Calculated properties

At the r²SCAN+rVV10 level, ordered ZnTe0.25Se0.75 in #156 shows a formation enthalpy of -0.73 eV/atom.

According to DFT-r2SCAN, pyrochlore La2Hf2O7 in Fd-3m has a formation enthalpy of -3.87 eV/atom.

According to r²SCAN+rVV10, 1T-CrSe2 has a maximum on-site magnetic moment of 2.65 μB, a μ_0M_s of 0.44 T, a magnitude of the spin polarization at the Fermi level of 53 % and an energy advantage of parallel spin alignment over the best alternative arrangement of 10 meV per magnetic atom.

At the DFT-r2SCAN level, ErTa7O19 (erbium tantalum oxide) in #188 shows a volume of 12.3 Å³ per atom.

At the DFT-r2SCAN level, the (30-31) surface of Ba2Cu3Si (barium copper silicide) in #191 shows a surface energy σ of 0.69 J m-2.

According to DFT-r2SCAN, the (110) surface of Ti7Pt6Cu3N3 (titanium platinum copper nitride) in #221 has an E_vac − EF of 4.04 eV.

According to r²SCAN+rVV10, Li2MgSnSe4 (lithium magnesium tin selenide) in #82 has a shear modulus of elasticity of 14 GPa and an elastic modulus of 37 GPa.

At the DFT-r2SCAN level, Mg2NiIr2Ga intermetallic in #63 shows a magnetization M of 0.00 μB/atom.

At the r²SCAN+U level, potassium beta-ferrite (KFe11O17) shows a formation enthalpy of -1.71 eV/atom.

At the RPBE level, the (001) surface of V6Cu7Al intermetallic in #12 shows a RPBE molecular adsorption energy of CO2 of -0.17 eV.

According to r²SCANh, MgBeSn2P4 in I-4 has a magnetization M of 0.00 μB/atom.

According to DFT-r2SCAN, Ca4TiSn3O12 in R-3 has a formation enthalpy of -2.70 eV/atom.

According to DFT-r2SCAN, Zn3Ta4O13 (zinc tantalum oxide) in #2 has a formation enthalpy of -2.64 eV/atom.

According to r²SCAN+rVV10, Cs2PdTe2 (cesium palladium telluride) in #59 has a volume of 37.3 Å³ per atom.

At the DFT-r2SCAN level, Li6UZr2N6 (lithium uranium zirconium nitride) in #162 shows a shear modulus of elasticity of 94 GPa and an elastic modulus of 228 GPa.

At the DFT-r2SCAN level, interstitial H in Ti4TaN4 in I4/m (remark: in a cell of 18 atoms) shows an Eb of one added H atom of 0.48 eV and a ΔV_rel(H_i) of 0.2 Å3.